Computed values

| Compound | Symmetry | Case | Method | Remark | Isotropic part of the ¹³⁹La hyperfine tensor [MHz] | Lanthanum-139 axial hyperfine parameter b (with A∥ = a + 2b) [MHz] |
|---|---|---|---|---|---|---|
| HfZrO4 | Pc, no. 7 | La dopant on a Hf site (LaHf), polar orthorhombic phase, Hf and Zr in alternate (001) planes, charge 0, spin 1/2, about C1 symmetry, nucleus: La with 8 O at 2.22 to 3.03 Å, part of the defect, 4.7 Å from the atom with the most spin | DD-PBE0 on HSE06 geometries | a lower, rearranged state exists; the defect's images may have set the spin's place; the isotropic part lacks core polarization | 36.0 | 19.1 |
| hexagonal La2O3 | P-3m1 | vacancy of O next to a vacancy of O, charge -3, spin 3/2, on the O site with 4 La at a mean 2.39 Å and the O site with 4 La at a mean 2.39 Å, about C2h symmetry, nucleus: La with 7 O at 2.37 to 2.78 Å, 3.8 Å from the atom with the most spin, mean of 2 alike | PBEsol on HSE06 geometries | hardly checked against measurements for such a metal; the ground state is unsure; the orbital term is left out, and may be large; the isotropic part lacks core polarization | -18.2 | -1.45 |
| monoclinic HfO2 | - | La–vacancy defect pair (LaHf–VO), charge 0, spin 1/2, on the O site with 3 Hf at a mean 2.08 Å, about C1 symmetry, nucleus: La with 7 O at 2.23 to 3.13 Å, part of the defect, 3.74 Å from the atom with the most spin | DFT-HSE06 | hardly checked against measurements for such a metal; the isotropic part lacks core polarization | 393 | 43.6 |